Crystal; Functional; Shortest bond from adsorbate C to surface Cu [Å]; Longest C-C bond length within the adsorbate [Å]
Cu(111) with adsorbed cyclo-CCCH2CHCHCHCHCH; rev-vdW-DF2; 2.04; 1.54